Calculated properties

crystal & system & method & nitrogen height increase Δh at 74.46 fs [Å] \\
\hline
bare cubic TaN(100) & recoil ejection of N from the surface, one run with a 11.22 eV kick on the outermost N, 5-fold N-Ta bonded to the surface, 50° from the outward normal at a random open azimuth, 0.77 nm² surface cell at 0 K & r2SCAN molecular dynamics & 3.51 \\